Computed values

Q: What does DFT-r2SCAN give for V3Fe2Pt3 (space group Immm)?
A: The Fe magnetic moment is 2.95 μ_B.

Q: What does DFT-r2SCAN give for Sc4C2O (space group R-3m)?
A: The theoretical band gap Eg is 0.0 eV.

Q: What does DFT-r2SCAN give for La9Y2Sc (space group P4/mmm)?
A: The E_form is 0.0 eV atom⁻¹.

Q: What does r²SCAN+rVV10 give for C12H12O6P2Pb (space group C2/c)?
A: The bulk/shear modulus ratio is 2.13, the longitudinal acoustic velocity is 3.54 km/s, the shear wave velocity is 1.90 km/s, the mean acoustic wave velocity is 2.12 km/s, the Debye characteristic temperature is 289 K and the theoretical minimum κL is 0.85 W/(m K).

Task: estimate the DFT-r2SCAN result for CaZn2Al5 (space group Immm) (remark: metallic, and in good metals electrons carry most of the heat).
Answer: bulk/shear modulus ratio 2.11, longitudinal acoustic velocity 5.78 km/s, shear wave velocity 3.11 km/s, mean acoustic wave velocity 3.47 km/s, Debye characteristic temperature 393 K and theoretical minimum κL 0.96 W/(m K)

Q: What does r²SCAN+rVV10 give for Ba3BeZr6Cl18 (space group R-3c)?
A: The average Bader volume per Ba atom is 27.8 Å³, the average Bader volume per Be atom is 13.3 Å³, the average Bader volume per Zr atom is 14.4 Å³ and the average Bader volume per Cl atom is 29.1 Å³.

Q: What does DFT-r2SCAN give for Ag3Sc3ZrSe8 (space group R-3m)?
A: The mn* parallel to the (001) plane is 0.90 m_e and the me*[001] is 1.3 m_e.

Q: What does DFT-r2SCAN give for Sr2PdSn6 (space group P-3m1)?
A: The hyperbolic bandwidth is 0.00 eV and the average interband ε₂ between 800 and 2500 nm is 45.

Q: What does r²SCAN+U give for Na6Ca3Mn(CO3)6F2 (space group P1)?
A: The saturation magnetic polarisation Js is 0.14 T.

Q: What does DFT-r2SCAN give for CaIrPdSi2 (space group I-4m2)?
A: The K0 is 127 GPa.

Q: What does DFT-r2SCAN give for CoSbTe (space group Pmn21)?
A: The density of states at the Fermi level with spin-orbit coupling is 0.22 per eV per atom.

Task: estimate the DFT-r2SCAN result for CaRh5Sb2 (space group Immm).
Answer: perceptual lightness L* 82, CIELAB a* (+ red, − green) -1, CIELAB yellow-blue coordinate b* 5 and colour coordinate C* (CIELAB) 5